Computed values

According to PET-MAD-S 1.6 (machine-learned potential), KF3 in R-3m has a Voigt–Reuss–Hill shear modulus of 11.76 GPa, a modulus of elasticity (Hill average) of 31.08 GPa, a single-crystal elastic constant C11 of 49.28 GPa, a single-crystal elastic constant C12 of 21.11 GPa, a single-crystal elastic constant C13 of 8.98 GPa and a single-crystal elastic constant C33 of 88.46 GPa.
According to DFT (LDA), KTlTe₂ in I4/mcm, #140 has a Voigt–Reuss–Hill shear modulus of 12.10 GPa, a modulus of elasticity (Hill average) of 30.88 GPa, a single-crystal elastic constant C11 of 37.69 GPa, a single-crystal elastic constant C12 of 16.73 GPa, a single-crystal elastic constant C13 of 12.42 GPa and a single-crystal elastic constant C33 of 48.47 GPa.
At the MACE-MPA-0 (machine-learned potential) level, Ti₃HfCN₃ in P4mm, #99 shows a Voigt–Reuss–Hill shear modulus of 172.8 GPa, a modulus of elasticity (Hill average) of 426.7 GPa, a single-crystal elastic constant C11 of 512.0 GPa, a single-crystal elastic constant C12 of 182.2 GPa, a single-crystal elastic constant C13 of 132.9 GPa and a single-crystal elastic constant C33 of 496.8 GPa.
According to SevenNet-l3i5 (machine-learned potential), Li₂SrO₂ in P3̄m1, #164 has a Voigt–Reuss–Hill shear modulus of 47.58 GPa, a modulus of elasticity (Hill average) of 116.8 GPa, a single-crystal elastic constant C11 of 118.8 GPa, a single-crystal elastic constant C12 of 34.20 GPa, a single-crystal elastic constant C13 of 43.56 GPa and a single-crystal elastic constant C33 of 176.8 GPa.
According to PET-MAD-S 1.6 (machine-learned potential), In2S2Se in Immm has a Voigt–Reuss–Hill shear modulus of 27.62 GPa, a modulus of elasticity (Hill average) of 69.63 GPa, a νH of 0.260, a polycrystalline P-wave velocity of 4.114 km/s, a transverse sound velocity vt of the polycrystalline aggregate of 2.342 km/s and a Debye temperature derived from elastic moduli of 266.6 K.
At the PET-MAD-S 1.6 (machine-learned potential) level, RbCdIrI₂Br₂Cl₂ in P1, #1 shows a Voigt–Reuss–Hill shear modulus of 6.02 GPa, a modulus of elasticity (Hill average) of 15.94 GPa, a highest Gamma-point phonon wavenumber of the calculated cell of 307.4 cm-1, a mixing energy relative to RbCdIrBr₄Cl₂ and RbCdIrI₄Cl₂ in the C2 structure of -3.550 meV per atom, a νH of 0.324 and a polycrystalline P-wave velocity of 2.226 km/s.
At the PET-OMat-S (machine-learned potential) level, HfTiAsP in P63mc shows a Voigt–Reuss–Hill shear modulus of 83.40 GPa, a modulus of elasticity (Hill average) of 206.1 GPa, a single-crystal elastic constant C11 of 206.1 GPa, a single-crystal elastic constant C12 of 72.76 GPa, a single-crystal elastic constant C13 of 96.79 GPa and a single-crystal elastic constant C33 of 229.6 GPa.
At the DFT-PBEsol level, MgZrF₆ (magnesium hexafluorozirconate) in Fm3̄m, #225 shows a Voigt–Reuss–Hill shear modulus of 37.79 GPa, a modulus of elasticity (Hill average) of 97.95 GPa, a single-crystal elastic constant C11 of 197.2 GPa, a single-crystal elastic constant C12 of 21.39 GPa and a single-crystal elastic constant C44 of 19.72 GPa.